{"compound": "ZrO₂ + 12.5 at.% La + 12.5 at.% Ta (cation basis), orthorhombic Pbca, antipolar", "system": "cell and ions relaxed to zero stress, single Zr₂₄La₄Ta₄O₆₄ SQS cell", "method": "HSE06 on r²SCAN+rVV10 geometries", "remark": "not checked against measurements", "calculated energy gap (counting any defect levels) [eV]": 4.79}
{"compound": "unsupported (001) thin film of brookite-phase TiO₂ with 6 cation layers", "system": "indexed using lattice constants 9.2 × 5.4 × 5.1 Å, double-sided O adsorption as peroxo species, +2 O per face per lateral cell of 50 Å²", "method": "PBEsol on r²SCAN+rVV10 geometries", "remark": "not checked against measurements; these methods wrongly put other TiO2 phases below rutile", "energy above the bulk rutile polymorph (P42/mnm) plus free O₂ at 0 K [meV per cation]": 290.8, "parent-crystal energy referenced to the bulk P42/mnm rutile phase [meV per cation]": -41.9}
{"compound": "the reaction Al(dmap)* → Al* + dmap* on Cu(111)", "system": "dmap: 1-dimethylamino-2-propoxide", "method": "r²SCAN+rVV10//rev-vdW-DF2", "remark": "this method puts whole depositions too far uphill", "ΔEr (each adsorbed species calculated separately) [eV]": 1.59}
{"compound": "anatase TiO2 with 2 Al for Ti and 2 F for O in 8 formula units", "system": "lowest arrangement found, stress-free, space group P2221, the ideal anatase cell's axes a ≤ b, single domain at 0 K and fixed strain", "method": "r²SCAN+rVV10 with PBEsol's Born charges and ε∞", "remark": "this method missed its lab check", "b-axis relative permittivity between −1 and +1 MV/cm": 36.8, "b-axis polarization induced by an electric field of 1 MV/cm [μC cm⁻²]": 3.17, "energy storage density at 1 MV/cm along b [J/cm³]": 1.59}
{"compound": "WO₃", "space_group": "P2₁/c", "system": "Fᵢ, using elemental reference phases for the atomic chemical potentials", "method": "HSE06", "remark": "a lower state may be missing; not checked against measurements", "E_form at the VBM (q = +2) [eV]": -3.30, "E_form at the VBM (q = +1) [eV]": -1.66, "E_form at the VBM (q = -1) [eV]": 1.88}
{"compound": "Cl-terminated Si(111) with one Cl per top-layer Si atom", "system": "etch step (*Si)SiCl3 + *Si-Cl → *Si-*Si + SiCl4(g), where the two that stay were already bonded before the step (SiCl4 leaving, with a neighbour's Cl; once the site has reacted with 2 HCl), surface area of 1.15 nm² per cell", "method": "transition-state theory on rev-vdW-DF2//r²SCAN+rVV10", "remark": "r2SCAN+rVV10 missed its lab check on barriers; includes the strain of a crowded layer", "log10 k for crossing the barrier at 25 °C (k in s⁻¹)": 9.2, "log10 k for crossing the barrier at 250 °C (k in s⁻¹)": 11.2, "log10 k for crossing the barrier at 600 °C (k in s⁻¹)": 12.2}
{"compound": "IrAl", "space_group": "Pm-3m", "system": "off-center H on Al's site", "method": "PBEsol + defect scattering theory", "remark": "not checked against measurements; may not be converged with the cell's size; spin-orbit coupling would change it", "dρ_0/dc (c → 0) [μΩ cm per at.%]": 4.26}
{"compound": "amorphous mixed oxide of indium, gallium and zinc in the atomic proportions 2:1:1", "system": "O atom (bonded to 2 In and 2 Zn at 2.09 to 2.28 Å), defect-free, melt-quenched sample 5", "method": "r²SCAN", "remark": "such values missed their lab check; a learned potential made the glass", "C_Q(¹⁷O) [MHz]": -4.35, "asymmetry parameter η of the electric field gradient tensor": 0.32}
{"compound": "isolated neutral F–Ta atom pair", "system": "different orbitals for different spins, lowest state found", "method": "scalar-relativistic MP2", "remark": "unlike r2SCAN's", "number of unpaired electrons (nα − nβ) at r = 0.9 Å": 2, "number of unpaired electrons (nα − nβ) at r = 1 Å": 2, "number of unpaired electrons (nα − nβ) at r = 1.1 Å": 2, "number of unpaired electrons (nα − nβ) at r = 1.2 Å": 2, "number of unpaired electrons (nα − nβ) at r = 1.3 Å": 2, "number of unpaired electrons (nα − nβ) at r = 1.4 Å": 2}
{"compound": "CaCuIn₂", "space_group": "Cmcm", "system": "r²SCAN meta-GGA geometry, axes labelled b, c, a from longest to shortest", "method": "LAK", "areal ballistic conductance for transport normal to the (001) plane [×10¹⁵ S/m²]": 0.347, "areal ballistic conductance for transport normal to the (100) plane [×10¹⁵ S/m²]": 0.423, "areal ballistic conductance for transport normal to the (010) plane [×10¹⁵ S/m²]": 0.329, "areal ballistic conductance for transport normal to the (110) plane [×10¹⁵ S/m²]": 0.424, "areal ballistic conductance for transport normal to the (101) plane [×10¹⁵ S/m²]": 0.412, "areal ballistic conductance for transport normal to the (011) plane [×10¹⁵ S/m²]": 0.360}
{"compound": "polar orthorhombic (Pca21) HfO2", "system": "(011) film at +3% biaxial strain, lowest unconstrained path found for polarization reversal in 32 formula units", "method": "r²SCAN", "remark": "not checked against measurements", "polarization reversal barrier [meV per formula unit]": 26.0}
{"compound": "an O vacancy near the interface of amorphous La2O3 on amorphous SiO2", "system": "1.8 Å into the amorphous La2O3 from interface 1, total charge 0, reaction: the O vacancy + H2 → 2 H on its cations", "method": "r²SCAN + transition-state theory with a kT/h prefactor", "remark": "one path at one site in one model; a lower spin state wasn't relaxed; not checked against measurements", "log10 of the ZPE-corrected forward rate constant in s⁻¹ at 125 °C": 10.5, "log10 of the ZPE-corrected forward rate constant in s⁻¹ at 400 °C": 11.7}
{"compound": "gas-phase reaction cyclo[C(CH2CH3)(SiI3)CHCHCHCH] → cyclo[C(CHCH3)CHCHCHCH] + SiHI3", "method": "PBE0-D3(BJ)", "magnitude of the imaginary frequency at the transition state [cm⁻¹]": 306, "dTS(C-H), breaking bond [Å]": 1.832, "dTS(Si-C), breaking bond [Å]": 2.381, "dTS(Si-H), forming bond [Å]": 1.518}
{"compound": "amorphous mixed oxide of indium, gallium and zinc in the atomic proportions 1:1:2", "system": "O atom (of a hydroxyl; neighbours Zn at 2.03 Å (which has 4 O), Zn at 2.07 Å (4 O), In at 2.27 Å (6 O); H at 0.988 Å; 0.99 Å from the defect) at interstitial H (charge +1; as a hydroxyl; nearest metals Zn at 2.2 Å, Zn at 2.5 Å, Zn at 2.5 Å, In at 2.7 Å and Zn at 3.1 Å)", "method": "HSE06 ΔSCF on r²SCAN geometries", "remark": "a learned potential made the glass; without the cell's charged background, about 0.2 eV higher per unit of positive charge", "core-electron binding energy shift ΔCEBE of O 1s from the O mean in the defect-free film [eV]": 1.68}
{"compound": "N-for-O substitution in amorphous In-Zn oxide with 1 In to every 5 Zn", "system": "at an O site with original Zn–O bonds of 2.00 and 2.11 Å and In–O bonds of 2.15 and 2.21 Å, EF at the CBM, referenced to ½N₂ and ½O₂", "method": "HISS", "remark": "a learned potential made the glass; not checked against measurements, and a related check on crystals missed; one site in one model", "defect formation energy, q = +1 [eV]": 5.57, "defect formation energy, q = -1 [eV]": 4.04}
{"compound": "wurtzite GaN with Zn on 4.17% of the cation sites and Ta on 2.08% of the cation sites", "system": "stress-free, one quasi-random Ga45Zn2TaN48 cell", "method": "r²SCAN", "remark": "not checked against measurements", "a lattice parameter [Å]": 3.194, "lattice constant c [Å]": 5.194}
{"compound": "reaction Ru(CH3)Cp(CO)2* + H* → Ru(CH3)(CO)2* + CpH* on Ru(0001)", "method": "RPBE//rev-vdW-DF2", "remark": "this method puts whole depositions too far uphill", "ΔEr (each adsorbed species calculated separately) [eV]": -0.21}
{"compound": "H-terminated Si₀.₅Ge₀.₅(100)-(2×1) with one H per dimer atom", "system": "reaction Si-H* + AlMe2(OiPr) → Si-AlMe(OiPr)* + CH4 (ligand exchange on a hydrogen-ended surface), A = 1.22 nm² per surface cell", "method": "r²SCAN+rVV10", "remark": "not checked against measurements; one random arrangement of the alloy", "forward reaction barrier from the adsorbed state [eV]": 1.11, "energy of the transition state above the separated reactants [eV]": 0.52, "energy barrier of the reverse surface reaction, from adsorbed products [eV]": 1.54, "overall energy barrier including desorption (largest rise from any state to a later one) [eV]": 1.11}
{"compound": "O vacancy near the interface of monoclinic-phase HfO₂(001) on an amorphous SiO₂ layer", "system": "6.0 Å into the amorphous SiO2 from interface 1, total charge 0, reaction: Si-Si + a free H atom → Si• + H-Si, or a bridge of H", "method": "r²SCAN + harmonic transition-state theory", "remark": "one path at one site in one model; only H's modes are counted; no tunnelling; not checked against measurements", "forward-rate isotope ratio, H over D, at T = 125 °C": 1.4, "forward-rate isotope ratio, H over D, at T = 400 °C": 1.4, "reverse H/D kinetic isotope effect at 125 °C": 4.2, "reverse H/D kinetic isotope effect at 400 °C": 2.3}
{"compound": "amorphous In-Ga oxide (In:Ga = 1:2)", "system": "O atom (bonded to 3 Ga; to 1 In and 3 Ga without the defect; 3.71 Å from the defect) at an O vacancy (charge +2; the missing O was bonded to 1 In and 2 Ga; nearest metals In at 1.9 Å, Ga at 2.0 Å, Ga at 2.1 Å, In at 3.3 Å and In at 3.4 Å)", "method": "r²SCAN", "remark": "not checked against measurements; a learned potential made the glass; includes a lasting rearrangement of the glass; without the cell's charged background, about 0.2 eV higher per unit of positive charge; with the core hole its sign may differ", "initial-state O 1s core-level binding energy shift relative to the O average in the defect-free film [eV]": 0.48, "initial-state ΔBE(O 1s) vs. the same atom without the defect [eV]": 0.30}
{"compound": "rutile GeO2", "space_group": "P42/mnm", "system": "N on O's site, charge +2, spin 1/2, about C1 symmetry, nucleus: O with 3 Ge at 1.84 to 1.90 Å, 2.47 Å from the atom with the most spin", "method": "PBEsol on HSE06 geometries", "remark": "this charge is never the stable one", "¹⁷O hyperfine coupling (Axx + Ayy + Azz)/3 [MHz]": 1.31, "¹⁷O axial hyperfine parameter b with A∥ = a + 2b [MHz]": -2.90, "nuclear quadrupole coupling constant of ¹⁷O [MHz]": 7.51, "Voronoi atomic spin population ρ [electrons]": 0.017}
{"compound": "isolated neutral Zr–Bi atom pair", "system": "lowest-energy state found, zero impact parameter, as a function of c.m. collision energy", "method": "scalar-relativistic LDA", "remark": "not checked against measurements", "closest-approach distance at 300 eV [Å]": 0.996, "closest-approach distance at 1000 eV [Å]": 0.743, "closest-approach distance at 3000 eV [Å]": 0.540}
{"compound": "N-for-O substitution in amorphous Ga-Zn oxide with 1 Ga to every 1 Zn", "system": "on a fourfold-coordinated O site with Ga (1.92, 1.96 Å) and Zn (2.00, 2.21 Å) neighbors in the defect-free host", "method": "r²SCAN", "remark": "a learned potential made the glass; not checked against measurements, and a related check on crystals missed; one site in one model", "(+/-) charge transition level above the VBM [eV]": 0.14}
{"compound": "gaseous InH2(NMe3)", "system": "name: dihydrido(trimethylamine)indium", "method": "binary-encounter-Bethe (BEB) theory on Hartree-Fock orbitals with an ωB97M-V threshold", "remark": "not checked against measurements", "total EI cross section (8 eV) [Å²]": 0.506, "total EI cross section (10 eV) [Å²]": 1.07, "total EI cross section (12 eV) [Å²]": 1.89, "total EI cross section (15 eV) [Å²]": 3.25, "total EI cross section (20 eV) [Å²]": 6.26, "total EI cross section (30 eV) [Å²]": 10.7}